r²SCAN predicts that InRhDy (P-62m) (remark: has imaginary modes; without LO-TO splitting) has a highest Γ-point phonon frequency of 185 1/cm.
r2SCAN+rVV10 predicts that CuTlSe (P4/nmm) (remark: without LO-TO splitting) has a highest Γ-point phonon frequency of 169 1/cm.
r²SCAN predicts that AlGeF5 (Immm) (remark: has imaginary modes; without LO-TO splitting) has a highest Γ-point phonon frequency of 587 1/cm.
r²SCAN predicts that RuBiS (P2_1/c) (remark: without LO-TO splitting) has a highest Γ-point phonon frequency of 397 1/cm.